cubic NbCoCuIn (110) surface (F-43m, #216), d_slab = 10.8 Å by DFT (r2SCAN) => mean nearest-neighbor separation 2.553 Å, film thickness (nucleus to nucleus) 9.091 Å, minimum nearest-neighbour distance 2.443 Å
orthorhombic HgZnSe2 (100) surface (Pna2_1, #33), d_slab = 3.6 Å by hybrid DFT (HSE06) => mean nearest-neighbor separation 2.445 Å, film thickness (nucleus to nucleus) 1.926 Å, minimum nearest-neighbour distance 2.396 Å
rhombohedral Sc3O (10-10) surface (R-3c, #167), d_slab = 6.4 Å by DFT (r2SCAN) => mean nearest-neighbor separation 2.117 Å, film thickness (nucleus to nucleus) 5.093 Å, minimum nearest-neighbour distance 2.021 Å
tetragonal ErMn2Ge2 (100) surface (I4/mmm, #139), d_slab = 7.8 Å by DFT (PBEsol) => mean nearest-neighbor separation 2.493 Å, film thickness (nucleus to nucleus) 6.126 Å, minimum nearest-neighbour distance 2.346 Å
Ba2In3Bi2, (100) film, about 12 Å thick (on the ordered crystal's own axes), with As for the outermost Bi by DFT (PBEsol) => mean nearest-neighbor separation 3.122 Å, height difference Δz between the highest and lowest atoms 9.048 Å, shortest interatomic distance between a substituted site and the remainder of the film 2.960 Å
tetragonal Co5InAl4 (101) surface (P4/mmm, #123), d_slab = 11.1 Å by DFT (r2SCAN) => mean nearest-neighbor separation 2.441 Å, film thickness (nucleus to nucleus) 10.61 Å, minimum nearest-neighbour distance 2.342 Å
tetragonal Na2CrO4 (100) surface (I-42m, #121), d_slab = 5.5 Å by hybrid DFT (HSE06) => mean nearest-neighbor separation 1.796 Å, film thickness (nucleus to nucleus) 4.284 Å, minimum nearest-neighbour distance 1.621 Å
CaTiF6 (C2/m), (010) surface, 11.6 Å film by hybrid DFT (HSE06) => mean nearest-neighbor separation 1.903 Å, film thickness (nucleus to nucleus) 11.53 Å, minimum nearest-neighbour distance 1.761 Å
Ru2CoNi3 (P3m1), (11-20) surface, 5.2 Å film by DFT (PBEsol) => mean nearest-neighbor separation 2.387 Å, film thickness (nucleus to nucleus) 3.854 Å, minimum nearest-neighbour distance 2.333 Å
rhombohedral In3Al2N2P3 (11-20) surface (R3m, #160), d_slab = 3.8 Å by DFT (r2SCAN) => mean nearest-neighbor separation 2.137 Å, film thickness (nucleus to nucleus) 2.996 Å, minimum nearest-neighbour distance 1.778 Å
orthorhombic ScPtIn2 (001) surface (Cmcm, #63), d_slab = 3.8 Å by DFT (r2SCAN) => mean nearest-neighbor separation 2.817 Å, film thickness (nucleus to nucleus) 3.010 Å, minimum nearest-neighbour distance 2.804 Å
trigonal LaNiO6I (11-20) surface (P312, #149), d_slab = 7.8 Å by hybrid DFT (HSE06) => mean nearest-neighbor separation 1.891 Å, film thickness (nucleus to nucleus) 6.534 Å, minimum nearest-neighbour distance 1.806 Å
ZrCo2P2 (P-3m1), (11-20) surface, 3.6 Å film by DFT (r2SCAN) => mean nearest-neighbor separation 2.232 Å, film thickness (nucleus to nucleus) 2.056 Å, minimum nearest-neighbour distance 2.132 Å
monoclinic Hf4VS8Se2 (Cm, #8), sheet, thickness of 2 layers by r2SCAN+D3(BJ) => mean nearest-neighbor separation 2.494 Å, height difference Δz between the highest and lowest atoms 9.083 Å, avg. interlayer spacing 5.937 Å
rhombohedral CdHg4Se2Te3 (11-20) surface (R3m, #160), d_slab = 9.0 Å by DFT (r2SCAN) => mean nearest-neighbor separation 2.695 Å, film thickness (nucleus to nucleus) 7.706 Å, minimum nearest-neighbour distance 2.590 Å
Ba2InPbP, (010) film, about 10 Å thick (on the ordered crystal's own axes), with Ga for the outermost In by DFT (PBEsol) => mean nearest-neighbor separation 2.770 Å, height difference Δz between the highest and lowest atoms 7.654 Å, shortest interatomic distance between a substituted site and the remainder of the film 2.283 Å